Computed values

crystal	space group	method	remark	result
ordered ZnTe0.8S0.2	#44	r²SCAN+rVV10	-	energy separation between the two highest valence bands 0.22 eV
CaAg5In	I-4m2	DFT (r2SCAN)	-	Ca 3d partial density of states at the Fermi level per eV per Ca atom 0.64; Ag 4d partial density of states at the Fermi level per eV per Ag atom 0.048; In 5s partial density of states at the Fermi level per eV per In atom 0.11; In 5p partial density of states at the Fermi level per eV per In atom 0.58
Ag5TeO5	#12	DFT (r2SCAN)	-	interband contribution to ε2 at 0.5 eV 1.4; interband contribution to ε2 at 0.75 eV 2.1; interband contribution to ε2 at 1 eV 2.2; interband contribution to ε2 at 1.25 eV 2.6; interband contribution to ε2 at 1.5 eV 5.2; interband contribution to ε2 at 2 eV 3.4
CsCdAlF6	#74	DFT (r2SCAN)	-	CBM effective mass 0.61 m₀
C3H4KN3O4	#12	r²SCAN+rVV10	-	NN O–H separation 0.97 Å; NN N–H separation 1.03 Å; NN C–O separation 1.22 Å; NN C–N separation 1.34 Å; NN K–O separation 2.66 Å
Ca3Ag3Ga8	#71	DFT (r2SCAN)	-	formation energy -0.4 eV atom⁻¹
Zr2BS	P63/mmc	DFT (r2SCAN)	metallic, and in good metals electrons carry most of the heat	electron thermal conductivity ke at 300 K (WF law) 26 W m⁻¹ K⁻¹; Pugh ratio (K/G) 1.38; longitudinal sound velocity vL 7.18 km s⁻¹; shear sound velocity 4.36 km s⁻¹; mean acoustic wave velocity 4.82 km s⁻¹; characteristic Debye temperature Θ 563 K; minimum phonon thermal conductivity 1.4 W m⁻¹ K⁻¹
Al2S2BrCl	#8	hybrid DFT (HSE06)	-	calculated minimum direct energy gap 4.42 eV; calculated band gap in the presence of spin-orbit coupling 4.36 eV
Y3Pt2Ge4	#12	DFT (r2SCAN)	-	reflectivity (450 nm) 39 %; reflectivity (550 nm) 44 %; reflectivity (633 nm) 49 %; reflectivity (650 nm) 49 %
ScZn11Si	#12	DFT (r2SCAN)	-	abs. cross section per particle volume (small sphere in water, 400–700 nm) 7.3 μm²/μm³; abs. cross section per particle volume (small sphere in water, 700–1350 nm) 2.8 μm²/μm³
ordered YTe0.8S0.2	#139	r²SCAN+rVV10	metallic, and in good metals electrons carry most of the heat	Pugh ratio (K/G) 1.94; longitudinal sound velocity vL 4.30 km s⁻¹; shear sound velocity 2.38 km s⁻¹; mean acoustic wave velocity 2.65 km s⁻¹; characteristic Debye temperature Θ 262 K; minimum phonon thermal conductivity 0.55 W m⁻¹ K⁻¹
B82-Zr2Al	P63/mmc	DFT (r2SCAN)	-	abs. cross section per particle volume (small sphere in water, 400–700 nm) 12 μm²/μm³; abs. cross section per particle volume (small sphere in water, 700–1350 nm) 5.3 μm²/μm³
Ba2Pd4SnGe3	P-4m2	DFT (r2SCAN)	-	total DOS at the Fermi energy calculated with SOC 0.54 per eV per atom
K2Mg[B6O7(OH)6]2·4H2O	#2	DFT (r2SCAN)	-	elastic shear modulus 16.1 GPa; Young's modulus of elasticity 39.8 GPa; Poisson ratio 0.24; crystal density 2.05 g/cc; bulk modulus B 22.4 GPa; elastic anisotropy (universal index) 0.85
ScCoSn3	#65	DFT (r2SCAN)	-	unscreened free-carrier plasma energy ħω_p 3.35 eV; smallest principal value of unscreened ħω_p 2.03 eV; lowest plasmon energy 14.34 eV; solar absorptance at zero transmittance 48 %; daylight transmittance of a 10 nm film 21 %; width of the energy range where the principal components of Re ε differ in sign 0.00 eV
La6Zn2Ga	#69	DFT (r2SCAN)	-	density of electronic states at εF 0.71 per eV per atom
Zr3V2Ge3	#193	DFT (r2SCAN)	-	closest V–V contact distance 2.65 Å; NN Zr–Ge separation 2.71 Å
Cs2CeCu2Se4	#12	r²SCAN+rVV10 shifted to the HSE06 gap	-	n(0) 2.63; ε_inf 6.90; refractive index n (λ = 589 nm) 2.92; long-wavelength birefringence 0.578; birefringence Δn at 589 nm 0.889; direct-transition absorption onset at α = 1 × 10⁴ cm⁻¹ 1.37 eV
RbTlIrF6	#163	DFT (r2SCAN)	-	formation energy -2.1 eV atom⁻¹
TaNb3(PO4)6	R3	DFT (r2SCAN)	-	CBM effective mass 16.00 m₀
C3H6Br2Cu2N6	#11	r²SCAN+rVV10	-	in-plane effective electron mass m*e,∥ 0.62 m₀; density of states effective mass for electrons 0.60 m₀; conduction band effective density of states Nc at 300 K 1.2e+19 cm⁻³; energy difference between the first and second conduction bands 0.19 eV; valence-band hole effective mass 11 m₀; effective hole mass in the layer plane 7.6 m₀
BaMg2Sn2	#129	DFT (r2SCAN)	-	interband contribution to ε2 at 0.5 eV 16; interband contribution to ε2 at 0.75 eV 7.1; interband contribution to ε2 at 1 eV 5.6; interband contribution to ε2 at 1.25 eV 6.7; interband contribution to ε2 at 1.5 eV 9.5; interband contribution to ε2 at 2 eV 15
K2NaLiO2	#72	DFT (r2SCAN)	-	NN Li–O separation 2.11 Å; NN Na–O separation 2.31 Å; NN K–O separation 2.65 Å
Zn3Ga4Al2	#156	DFT (r2SCAN)	-	atomic volume 17 Å³/atom